MACE-MPA-0+D3(BJ) (machine-learned potential) predicts that BaRhO6Br (P312) has an incompressibility of 62 GPa.
PET-OMat-S (machine-learned potential) predicts that TiNi3AlGa (Pmm2) (remark: doubtful) has an enthalpy of formation of -0.47 eV/atom.
MACE-MPA-0 (machine-learned potential) predicts that NbCr4Al3 (P4/mmm) has a mean atomic volume of 14.5 Å³/atom.
LAK predicts that PbNiC2O6 (R-3m) (at 7.5 GPa) (remark: doubtful) has an effective mass of electrons of 1.76 mₑ.
DFT-r2SCAN predicts that MnCr2TiSe6 (R3) has a mean atomic volume of 20.7 Å³/atom.
DFT-PBEsol gives MnAuLi (I4mm) (spins up-up-down) a mean distance to the closest neighbouring atom of 2.678 Å.
DFT (LDA) gives HfSnS2Se2 (P2/m) (remark: doubtful: it includes the strain energy of another functional's geometry) an enthalpy of formation of -0.91 eV/atom.
WC predicts that MgSnH6 (P312) has an enthalpy of formation of 0.18 eV/atom.